Compound & Symmetry & Case & Functional & Remark & Result \\
\hline
Sc2S3 & Fddd & Nb substituting for Sc (NbSc) (site 1 of 2), 1 out of 16 & DFT-PBEsol & doubtful & total spin magnetic moment of the cell 0.321 μB; highest spin magnetic moment among all atomic sites 0.139 μB \\
GaCuZr & P-6m2 & - & DFT (r2SCAN) & - & E_f -0.5 eV/atom \\
SnZn5Sc6 & Cmmm & (0 1 0)-oriented surface, 14.2 Å thin film & DFT (LDA) & doubtful: it includes the strain energy of another functional's geometry & surface energy σ 1.6 J/m^2 \\
SnCuAg & F-43m & (1 1 0)-oriented surface, 8.6 Å thin film & DFT-PBEsol & doubtful & work function φ 4.5 eV \\
Al4La3Si6 & P-3m1 & neutral Al vacancy (VAl) (site 1 of 2), calculated in a cell of 52 atoms & hybrid DFT (HSE06) & - & electronic DOS in a window of about ±0.4 eV centered on the Fermi energy 0.232 states/eV per atom \\
NiPd2Co6 & C2/m & - & PET-OMat-S (machine-learned potential) & - & Debye temperature ΘD from the average sound velocity 419.2 K \\
Ga6PdRu5 & Immm & (0 0 1)-oriented surface, 19.1 Å thin film & hybrid DFT (HSE06) & doubtful: it includes the strain energy of another functional's geometry & surface energy σ 2.1 J/m^2 \\
Ni4Ir & I4/m & - & PET-OMat-S (machine-learned potential) & - & K0 221 GPa \\
MgGa5AlN2P5 & P1 & close pair & TM & doubtful & calculated maximum gap around the Fermi energy 0.445 eV \\
NiTa2Ge & P2_1/m & (0 0 1)-oriented surface, 13.1 Å thin film & HSE12 & - & work function φ 3.9 eV \\
MoTa3 & Immm & - & SOGGA & - & electronic DOS in a window of about ±0.4 eV centered on the Fermi energy 0.946 states/eV per atom \\
Al8Rh & I4/mmm & - & OFR2 & doubtful: it includes the strain energy of another functional's geometry & E_f -0.2 eV/atom \\
Ca3PdNi & P21/m & (010) surface, 6.2 Å film & DFT-PBEsol & - & work function φ 2.8 eV \\
CdSiAs2 & P-4m2 & Al substituting for Si (AlSi), 1 out of 8 & DFT (r2SCAN) & - & a-axis length 3.951 Å; unit cell dimension c 6.183 Å; avg. dopant–NN distance (4 neighbors) 2.481 Å; relative change in mean atomic volume 0.448 % \\
CuFeSe2 & P-42m & neutral Cu vacancy (6-fold site), 32-atom cell, from the pure elements & PET-OMat-S (machine-learned potential) & - & E_f 0.5 eV \\
HfTiMoCu & P4mm & (110) surface, 9.1 Å film & r2SCAN+SOC & - & work function φ 4.4 eV \\
In3Ga2As2Sb3 & R3m & - & PET-OMat-S (machine-learned potential) & - & K0 43 GPa \\
AlMn & Pm-3m & Ag substituting for Al (AgAl), 1 out of 16 & PET-OMat-S (machine-learned potential) & - & energy of substitution 2.0 eV \\
Al2Nb7HfC6 & P3m1 & Hg substituting for Al (HgAl) (next to 6 Al and 6 Nb), 12.5% Hg substitution & DFT-PBEsol & - & electronic DOS in a window of about ±0.4 eV centered on the Fermi energy 0.228 states/eV per atom \\
La2OS2 & - & (010) film, about 8 Å thick (on the ordered crystal's own axes), with Se for the outermost S & hybrid DFT (HSE06) & - & CBM depth below vacuum 2.8 eV \\
ordered Ta0.75Nb0.25W & Pmmm & Sc substituting for Nb (ScNb), 1 out of 4 & vdW-DF-cx & - & electronic DOS in a window of about ±0.4 eV centered on the Fermi energy 0.815 states/eV per atom \\
Zn6CuHf2 & P-3m1 & (10-10)-oriented surface, 9.2 Å thin film & HSE12s & - & work function φ 3.9 eV \\
Ru4Rh3 & P63/m & (0001) surface, 6.4 Å film & HSE12 & - & work function φ 5.0 eV \\
SnAg4 & I4/m & (1 0 1)-oriented surface, 10.6 Å thin film & r2SCAN+D3(BJ)+SOC & doubtful & work function φ 4.1 eV \\
ScYCSe & P6_3mc & neutral Se vacancy (VSe), 32-site supercell, all Δμ = 0 relative to the elemental phases & DFT (r2SCAN) & - & E_f 4.2 eV \\
CuZrHf4 & P4/mmm & Sc substituting for Zr (ScZr), 1 out of 4 & SOGGA & doubtful: it includes the strain energy of another functional's geometry & energy of substitution 0.1 eV \\
SnInBr3 & R-3 & (10-10)-oriented surface, 4.5 Å thin film & DFT (r2SCAN) & doubtful: it includes the strain energy of another functional's geometry & surface energy σ 0.1 J/m^2 \\
TaScO4 & P2/m & - & HISS+SOC & - & calculated Eg^dir 5.834 eV; median energy of optical excitations 10.56 eV \\
V6BC3 & C2/m & - & DFT (r2SCAN) & - & theoretical density 5.910 g/cm3; avg. NN distance rNN 2.013 Å; a-axis length 9.468 Å; unit-cell parameter b 2.911 Å; unit cell dimension c 7.188 Å; conventional unit cell angle β 90.27 ° \\
InAlCl6 & - & Se substituting for Cl in a sheet, 1 in 24 & hybrid DFT (HSE06) & - & calculated maximum gap around the Fermi energy 2.332 eV; calculated energy gap between occupied and unoccupied states 2.332 eV; total spin magnetic moment of the cell 1 μB; highest spin magnetic moment among all atomic sites 0.644 μB \\
Ag2Cr3TaS8 & R-3m & neutral Cr vacancy, 28-atom cell, from the pure elements & r2SCAN+rVV10 & doubtful: it includes the strain energy of another functional's geometry & E_f 4.6 eV \\
orthorhombic CaZrO3 & Pnma & Hf substituting for Ca, 1 in 8 & vdW-DF & doubtful: it includes the strain energy of another functional's geometry & energy of substitution 3.6 eV \\